A cobalt-for-indium substitution ($\mathrm{Co_{In}}$) in cubic In$_2$O$_3$ (net charge +1, electron spin 1/2, host In site with 6 bonds to O averaging 2.18 Å, symmetry close to S$_6$) was studied in PBEsol on HSE06 geometries, where its spin population summed over all Co atoms equals 0.82 electrons, its spin population summed over all In atoms equals 0.01 electrons and its spin population summed over all O atoms equals 0.17 electrons.
Within rev-vdW-DF2//r2SCAN+rVV10, the reaction Hf(NMe2)4 → C8H23HfN4* + H* (by C-H scission; Hf(NMe2)4 = tetrakis(dimethylamido)hafnium) at a full inhibitor layer of trimethoxy(propyl)silane (bound by Si(nPr)(OMe)3 → SiC5H13O2* + CH2O* + ½ H2; 2.0 per nm²) on bare (110) face of molybdenum (A = 1.54 nm² per cell) (remark: not checked against measurements; the inhibitors move aside, over an unknown barrier) is found to have a transition-state energy referenced to the reactants at infinite separation of 0.53 eV, an activation barrier from the adsorbed state of 1.18 eV, a TS energy on the inhibited surface relative to that on the uninhibited surface, each at its best site of 3.35 eV and a reaction energy with the products still adsorbed, referenced to the separated reactants of -0.48 eV.
The reaction N-H* + HfCl4 → N-HfCl3* + HCl at a full inhibitor layer of methanesulfonic acid (bound by MeSO3H + NH2* → CH3SO3* + NH3; 3.4 per nm²), less one molecule per cell, on a-Si$_3$N$_4$ slab terminated by NH$_2$ (4.3 nm⁻²) and NH (4.3 nm⁻²) (lateral cell area 1.16 nm², under 10 Pa of gas) was studied in transition-state theory on optB88-vdW//r2SCAN+rVV10 (remark: not checked against measurements; an unconfirmed saddle; its edge-sharing tetrahedra may be unusually reactive; one patch of a glass that a learned potential made; the slab has a lower form; with estimated vibrations), where its log10 of the site-normalised net rate (s⁻¹) at 150 °C, parallel reactions not considered equals -1.6, its log10 of the site-normalised net rate (s⁻¹) at 250 °C, parallel reactions not considered equals -0.5 and its log10 of the site-normalised net rate (s⁻¹) at 350 °C, parallel reactions not considered equals -0.6.
BH adsorbed on Rh(211) was studied in r2SCAN+rVV10//rev-vdW-DF2 (remark: the same calculation in rev-vdW-DF2 missed its lab check; the slab's lower magnetic state isn't used), where its formation energy relative to BH$_3$(g) and H$_2$(g) equals -2.70 eV.
Within ωB97M(2)//PBE0-D3(BJ), the gas-phase reaction ZrCl3(Me-amd) → ZrCl3 + Me-amd (Me-amd: N,N'-dimethylacetamidinato) (remark: not checked against measurements) is found to have a bond dissociation enthalpy (BDE) at 298 K of 466.3 kJ mol⁻¹.
Within B3LYP-D4/C-PCM, the first transition state in the aqueous cleavage of the Si-N bond of Si(NH2)3-NHSi(OH)3 (a cluster model of silicon nitride) by acid hydrolysis with H3O⁺ (3 further explicit waters, etchant at 1 mol/L, associative path; at this point: Si-O forms) is found to have a length of the Si–N bond to the leaving group of 1.715 Å, a magnitude of the imaginary vibrational frequency of 73 1/cm, a d(Si–O) of the forming bond of 2.569 Å and an angle θ between the incipient bond and the bond to the leaving group (LG) of 83 degrees.
Within ωB97M-V//ωB97X-D3(BJ), the gas-phase ligand exchange SnCl4 + Al(CH3)3 → Sn(CH3)Cl3 + Al(CH3)2Cl (remark: not checked against measurements) is found to have an enthalpy change of the reaction at 298 K of -105.7 kJ mol⁻¹, a ΔG of reaction at 100 °C and 1 bar of -112.8 kJ mol⁻¹, a ΔG of reaction at 200 °C and 1 bar of -114.7 kJ mol⁻¹, a ΔG of reaction at 300 °C and 1 bar of -116.7 kJ mol⁻¹ and a ΔG of reaction at 400 °C and 1 bar of -118.6 kJ mol⁻¹.
The band of the antisymmetric deformation of CH3 bonded to Si (4 modes per cell) at the reacting site after the step O-H* + SiMe3Cl → O-SiMe2Cl* + CH4 on hydroxylated α-cristobalite SiO$_2$(101) (single silanols, 4.9 OH/nm²) (in-plane cell area of 1.6 nm²) was studied in PBEsol (remark: such values missed their lab check in r2SCAN+rVV10; the product may have lower forms), where its intensity-weighted mean harmonic frequency equals 1376 1/cm.